{"formula": "NaLaZr2O6", "sg": "Pmma", "case": "+3.6% biaxial strain in the (010) plane", "xc": "DFT-PBE", "remark": "doubtful", "hole eff. mass (directional harmonic avg.) [mₑ]": 4.779}
{"formula": "CdZn₃S₄", "sg": "Pm", "xc": "DFT-PBEsol", "εs": 9.2}